First-principles data

- Sn₂SSe₂Te [No. 156], Te-site As, (0001) biaxial strain ε∥ = -1% (ordered-cell indexing), 1 of 4 sublattice sites: PBE+D3(BJ) mean density of states in a window of roughly ±0.4 eV centred on EF 0.254 states/eV per atom
- Zn₂Hg₃Se₂Te₃(112̄0) [No. 160], thickness t = 8.9 Å: MACE-MPA-0 (machine-learned potential) surface energy σ 0.07 J m⁻²
- Zn₂CdCaO₄ [No. 38]: MACE-MPA-0 (machine-learned potential) volume per atom 15.4 Å³ per atom
- In₃AlP₂Sb₂ [No. 8]: PBE volume per atom 29.5 Å³ per atom